| Compound | Symmetry | Case | Method | Remark | Result |
|---|---|---|---|---|---|
| LaScVAsO8 | I-4m2 | - | PET-MAD-S 1.6 (machine-learned potential) | - | elastic Debye temperature 456.7 K |
| CuGePSe | #160 | - | HISS | - | density of states within about 0.4 eV of the Fermi level 0.043 states/eV per atom |
| TiHf8 | #191 | - | PET-OMAD-S (machine-learned potential) | - | energy of formation 0.1 eV per atom |
| Ca3Pd | - | (010) film, about 10 Å thick | TASK | - | density of states within about 0.2 eV of the Fermi level 0.608 states/eV per atom |
| CrAl12(0 0 1) | #204 | 3.7 Å film | HSE | doubtful | net moment 0.4 μB per atom |
| Nb4GeC2Sb | #187 | - | GGA-PBEsol | - | bulk modulus 195 GPa |
| CsLi2BaBr5 | #123 | Gd on the Ba site, 1 in 4 | HSE | - | calculated widest gap near the Fermi level 4.104 eV; calculated gap between filled and empty levels 0.896 eV; net spin moment of the cell 8 μB; largest spin moment on one atom 7.613 μB |
| Mg2GeO4 | #70 | neutral Ge-site vacancy, 28-atom cell, from the pure elements | r²SCAN | - | defect formation energy 11.2 eV |
| Cd4SnSe2Te3 | C2 | - | SG4 | - | density of states within about 0.4 eV of the Fermi level 0.197 states/eV per atom |
| TiTa2Nb3C3 | #146 | neutral Ta-site vacancy (site 2 of 2), 36-atom cell | GGA-PBEsol | - | density of states within about 0.4 eV of the Fermi level 0.617 states/eV per atom |
| MoSCl3 | #2 | O on the Cl site (site 2 of 3), 1 in 24 | rVV10 | - | substitution energy -0.7 eV |
| LiFePb2O6 | C2/c | - | r²SCAN | not the ground state | energy of formation -1.2 eV per atom |
| 1T-PtSe2 | P-3m1 | - | r2SCAN+D3(BJ) | - | density of states within about 0.4 eV of the Fermi level 0.216 states/eV per atom |
| NbMo2ReS8 | #25 | F on the S site (next to 1 Mo and 2 Nb), 1 in 16 | r2SCAN+D3(BJ) | - | lattice constant a 3.206 Å; lattice constant b 12.01 Å; lattice constant c 5.521 Å; mean distance from the doped site to its 3 nearest neighbours 2.220 Å; change in volume per atom -1.054 % |
| MgCd6ZnSe8 | I-4m2 | neutral O interstitial, 32-atom cell | revM11 | - | calculated widest gap near the Fermi level 6.151 eV; calculated gap between filled and empty levels 6.151 eV |
| Ti2PtAgAl2(11-20) | #187 | 6.6 Å film | r²SCAN | - | work function 4.7 eV |